[r²SCAN+rVV10] Nb2PdSe6 [Cc]: net moment = 0.00 μB/atom
[r2SCAN] B2TiW [Cmcm, no. 63]: net moment = 0.00 μB/atom
[r2SCAN] AlFeN2 [I-42d, no. 122]: net moment = 0.00 μB/atom
[r2SCAN] Fe2Ni2S [I4/m]: net moment = 1.49 μB/atom
[r2SCAN] Zr8Rh4PdCu3Sn8 [P-4]: net moment = 0.00 μB/atom
[r²SCAN+rVV10] AsIIn2O4 [P-1, no. 2]: net moment = 0.00 μB/atom
[HSE06] O6V2Zn [C2/m, no. 12]: net moment = 0.00 μB/atom
[r2SCAN] F2HNZn2 [Cc, no. 9]: net moment = 0.00 μB/atom